First-principles data

| Formula | Symmetry | Case | Theory | Remark | Valence band maximum below the vacuum level [eV] |
|---|---|---|---|---|---|
| monoclinic PbCd₂SeTe₂(010) surface | Cm, monoclinic | 6.8 Å thick layer | PBEsol | - | 5.02 |
| SrMnZrN3 | P21/m | (010) surface, 9.9 Å film | PBEsol | doubtful | 3.23 |
| Cu2CrS4 | I-42m | sheet, 2 layers | HSE06 | - | 5.99 |
| orthorhombic Ti₃MoC₃(001) surface | Cmcm, orthorhombic | 4.3 Å thick layer | HSE12s | - | 3.98 |
| In₂Ga₄Te₅Se | - | neutral Se antisite on the Te site (site 5 of 5) in a sheet, cell size N_atoms = 36 | LDA | doubtful | 5.31 |
| orthorhombic ordered PbS₀.₅Se₀.₅(100) surface | Fmmm, orthorhombic | 10.6 Å thick layer | HSE06 | - | 4.64 |
| orthorhombic NbO₂I | Pnma, orthorhombic | sheet, layer count 2 | rev-vdW-DF2 | - | 5.77 |
| orthorhombic InGa₄PAs₄(010) surface | Imm2, orthorhombic | 4.0 Å thick layer | HSE06 | - | 5.48 |
| BaHfP2 | R-3m | (11-20) surface, 3.9 Å film | r2SCAN | - | 3.95 |
| triclinic Ba₂Se₃(001) surface | P1̄, triclinic | 13.0 Å thick layer | LDA | - | 4.42 |
| Ge₂O₃ | - | S on the O site in a sheet, substituted fraction x = 1/18 | LDA | doubtful | 6.05 |
| monoclinic RhSbSe₄ | C2/m, monoclinic | sheet, 1 layer thick | HISS+SOC | - | 6.48 |
| orthorhombic SrSn₂Te₃(110) surface | Pmc2₁, orthorhombic | 8.0 Å thick layer | r2SCAN | - | 4.57 |
| monoclinic Sr₂P₂O₇(110) surface | C2/m, monoclinic | 11.4 Å thick layer | vdW-DF-C09 | - | 5.10 |
| orthorhombic AgAlS₂(100) surface | Pna2₁, orthorhombic | 13.2 Å thick layer | r2SCAN | - | 6.19 |
| monoclinic Pb₃Zn₂S₂Te₃(010) surface | Cm, monoclinic | 8.2 Å thick layer | HISS+SOC | - | 5.42 |
| zinc-blende BePo(110) surface | - | 6.2 Å thick layer | HSE06 | - | 5.33 |
| rhombohedral ScCuOS(112̄0) surface | R3̄m, rhombohedral | 5.4 Å thick layer | r2SCAN+rVV10 | - | 4.36 |
| rhombohedral NaInSe₂(112̄0) surface | R3̄m, rhombohedral | 4.0 Å thick layer | PBEsol | - | 5.64 |
| monoclinic PtSn₂Nb₂S₁₀ | Cm, monoclinic | sheet, 1 layer thick | rVV10 | - | 6.17 |
| In4AlP2Sb3 | Cm | (010) surface, 4.4 Å film | HSE06 | - | 5.49 |
| BaCaSi | Pnma | (010) surface, 7.5 Å film | rMS-RPBEl | - | 2.58 |
| NiO2 | P63mc | sheet, 2 layers | r2SCAN+rVV10 | - | 8.54 |
| monoclinic Ca₂NiWO₆(010) surface | P2₁/c, monoclinic | 11.0 Å thick layer | HLE16 | - | 6.49 |